Computed values

Sb adatom on free-standing monolayer GaS by rev-vdW-DF2 (remark: not checked against measurements) => ΔHf (neutral, Δμ_Sb = 0, bulk Sb reference) 2.70 eV
(101) surface of α-cristobalite SiO2 with a single-silanol density of 4.9 nm⁻², O atom (in C4H12NO3Si; bonded to H and O; donating an H bond to O) of the adsorbed product of the step O-SiMe2(NMe2)* + O3 → O-SiMe(NMe2)(CH2-OOOH)* (earlier: SiMe2(NMe2)2 binds at O-H and loses NMe2 as HNMe2), surface coverage 0.61 nm⁻² by r2SCAN ΔSCF on r2SCAN+rVV10 geometries (remark: not checked against measurements; the product may have lower forms) => initial-state O 1s CLS vs O bonded to O in O3(g) -0.94 eV
an extra H atom in amorphous Ta50N32O18, in one cell, at the highest saddle of the easiest endless path, with nearby atoms Ta 1.83, Ta 1.84, Ta 1.89, O 2.10 Å away by r2SCAN (remark: a learned potential made the glass) => imaginary vibrational frequency of H in the fixed host (lowest of three modes) 586 cm⁻¹, intermediate of the three vibrational eigenfrequencies of the H atom in a static host 1603 cm^-1, highest of the three H vibrational frequencies with host atoms fixed 1978 cm^-1
lone molybdenum adatom on a pseudomorphic W monolayer film on Ru(0001) by RPBE (remark: not checked against measurements; the added element's arrangement is assumed) => adatom migration barrier for hopping in the most favourable direction 0.256 eV
unsupported (110) nanosheet comprising 8 cationic layers of m-Hf0.5Zr0.5O2 (P21/c), ordering: alternating Hf/Zr planes, biaxial strain: -3%, adsorbates: none by one-shot HSE06 on r2SCAN+rVV10 orbitals and geometries (remark: not checked against measurements; the k-mesh can miss a band edge) => ionization energy (IE) on the side with the higher vacuum energy 6.60 eV, ionisation potential referenced to the lower of the two faces' vacuum levels 6.54 eV, electron affinity referenced to the higher of the slab's two vacuum levels 1.47 eV, electron affinity χ at the face with the lower vacuum level 1.41 eV, theoretical band gap Eg (counting any surface states) 5.13 eV
dissociation step *CHOH → *CH + *OH on the (211) facet of Ir by harmonic transition-state theory on optB88-vdW//rev-vdW-DF2 (remark: the same calculation in rev-vdW-DF2 missed its lab check on barriers) => 200 °C forward rate constant, log10(k/s⁻¹) 3.6, 300 °C forward rate constant, log10(k/s⁻¹) 5.1, 400 °C forward rate constant, log10(k/s⁻¹) 6.2, log10 kb (s⁻¹ per site, unit coverages) at 300 °C -0.8
amorphous HfO2 with 6.7 OH per nm², bis(ethylcyclopentadienyl)ruthenium adsorbed on a full inhibitor layer of 3-hexyne (bound by hexyne + H* → C6H11*; 2.5 per nm²), less one molecule per cell,, 1.19 nm² cell by transition-state theory on r2SCAN+rVV10 (remark: not checked against measurements; crowded by its periodic images; one patch of a glass that a learned potential made; with estimated vibrations) => Arrhenius Ea for molecular desorption at 250 °C 0.88 eV, log₁₀ of the Arrhenius prefactor for desorption of the intact molecule, in s⁻¹, at 250 °C 18.2, lg(k_des/s⁻¹), molecular desorption, T = 150 °C 7.8, lg(k_des/s⁻¹), molecular desorption, T = 250 °C 9.8, lg(k_des/s⁻¹), molecular desorption, T = 350 °C 11.1
amorphous phase of InGaZnO4 (270 K/ps quench), O atom (bonded to 1 In, 1 Ga and 1 Zn; 3.47 Å from the defect) at interstitial H (charge +1; as a hydroxyl; nearest metals Ga at 2.3 Å, Zn at 2.5 Å, Zn at 2.6 Å, Ga at 2.6 Å and Zn at 2.8 Å) by r2SCAN (remark: not checked against measurements; a learned potential made the glass; includes a lasting rearrangement of the glass; without the cell's charged background, about 0.2 eV higher per unit of positive charge; with the core hole its sign may differ) => initial-state ΔBE(O 1s) vs. the O mean in the defect-free film -0.78 eV, ΔEB(O 1s, initial state) with respect to the same site in the defect-free cell -0.04 eV
a shorted capacitor of polar (Pca21) Hf0.5Zr0.5O2 (001) between W(110) electrodes, 8 cation planes thick, ordered alloy, bcc W strained to fit the film, abrupt single-domain model, polarization counted from cubic fluorite, with 1/2 O removed and 1/2 N added for each outermost cation at its top interface, polarized away from the top interface, planes counted from the interface that the polarization points away from by r2SCAN+rVV10 (remark: not checked against measurements) => N(EF) in cation plane 1 0.095 per eV per cation, N(EF) in cation plane 2 0.0045 per eV per cation, N(EF) in cation plane 3 0.00025 per eV per cation, N(EF) in cation plane 4 2.2e-05 per eV per cation, N(EF) in cation plane 5 4.9e-05 per eV per cation, N(EF) in cation plane 6 0.00058 per eV per cation
gaseous Ru(Me-amd)(CO), name: carbonyl(N,N'-dimethylacetamidinato)ruthenium by ωB97M-V//ωB97X-D3(BJ) (remark: not checked against measurements) => VIE 6.79 eV, adiabatic ionization potential 6.45 eV, AEA 0.90 eV, anion VDE 1.48 eV
gaseous ZrF2Cl2⁻, doublet, anion of: dichlorodifluorozirconium by ωB97X-D3(BJ) => Hirshfeld partial charge on zirconium 0.43 e, Hirshfeld net atomic charge on each fluorine -0.34 e, Hirshfeld net atomic charge on each chlorine -0.37 e, net Hirshfeld spin population at the Zr site 0.87, Hirshfeld spin population per F atom 0.02, Hirshfeld spin population per Cl atom 0.04
Br6Rb2Sb in Fm-3m, r2SCAN-relaxed structure by HSE06 + Boltzmann transport with a constant relaxation time (remark: the same calculation in r2SCAN missed its lab check on Hall coefficients for a constant mean free path; without dispersion, so weakly bound layers or chains may lie too far apart) => ordinary Hall coefficient R0 in the weak-field limit at 295 K (negative for electron-like carriers) -9.99 ×10⁻¹⁰ m³/C
bare Rh(111), surface Rh atom (bonded to H and 9 Rh, and to B of the adsorbate; 0.1 Å above the adsorbate-free surface's top heavy atom; one of 2 alike) beside reacted B2H6 (split into B2H5 (on Rh) and H (on Rh)), coverage 1.01 per nm² by r2SCAN+rVV10 (remark: other products may be lower) => bond distance R(Rh–H) 1.67 Å, lower end of the Rh–Rh bond-length range 2.65 Å, longest Rh–Rh bond 2.74 Å, bond length between surface Rh and adsorbate B 2.19 Å
SeZn, C interstitial, under the most favourable growth conditions for the dopant, Δμ_C = 0 eV relative to the elemental phase by r2SCAN with HSE06 band edges (remark: a lower state may be missing; the defect may not keep this charge in a larger cell; an unsure finite-size correction; not checked against measurements) => formation energy in the +4 charge state with the Fermi level at the valence band maximum 4.67 eV
Si0.5Ge0.5(100)-(2×1), with one H on each dimer atom versus amorphous SiO2 with 4.1 OH per nm², initial uptake of HfCl4 with no inhibitor, P_prec = 10 Pa by transition-state theory on optB88-vdW//r2SCAN+rVV10 (no better than guessing on published processes) (remark: r2SCAN+rVV10 missed its lab check on sticking probabilities; first steps on ideal surfaces, not a film's selectivity; one patch of a glass that a learned potential made; the limits are for a further step that takes 1 s or no time; the slab has a lower form; this approach missed its lab check on selectivity) => lower bound on log10 S at 150 °C (S being the uptake rate on H-terminated SiGe divided by that on SiO2) -14.0, lower bound on log10 S at 250 °C (S being the uptake rate on H-terminated SiGe divided by that on SiO2) -11.9, lower bound on log10 S at 350 °C (S being the uptake rate on H-terminated SiGe divided by that on SiO2) -10.5, log10 uptake rate ratio (H-terminated SiGe over SiO2, 150 °C, upper bound) -11.0, log10 uptake rate ratio (H-terminated SiGe over SiO2, 250 °C, upper bound) -9.7, log10 uptake rate ratio (H-terminated SiGe over SiO2, 350 °C, upper bound) -8.7
gaseous HSO2, name: hydridodioxosulfur by binary-encounter-Bethe (BEB) theory on Hartree-Fock orbitals with an ωB97M-V threshold (remark: not checked against measurements) => maximum of the total ionization cross section σ_ion(E) for electron collisions 5.47 Å², electron impact energy at maximum σ_ion 94 eV